Calculated properties

formula & case & functional & remark & d_avg of the bonds involved in the stretching mode [Å] & Cartesian force constant of the bonded pair projected onto the bond axis [eV/Å²] \\
\hline
hydroxylated α-Al2O3(0001) surface with 15.3 bridging OH groups per nm² & band of the Mo-O stretch of O bonded to Mo (one mode per cell) at the reacting site after the step O-H* + MoOCl4 → O-MoOCl3* + HCl, cell area 1.4 nm² & r2SCAN+rVV10 & the product may have lower forms & 1.666 & 49.4 \\